Calculated properties

Ag2InSn3 [Fmm2] by r2SCAN meta-GGA (remark: doubtful: the k-mesh, or the interpolation on it, may be too coarse) => maximum phonon frequency at Γ (simulation cell) 150.2 1/cm